{"formula": "AuGa2", "sg": "Fm-3m", "xc": "PBEsol+D3", "remark": "doubtful: it includes the strain energy of another functional's geometry", "ΔH_f [eV/atom]": -0.26}
{"formula": "FeCo3PdNi3", "sg": "P4mm", "xc": "MACE-MPA-0 (machine-learned potential)", "atomic volume [Å3/atom]": 11.7}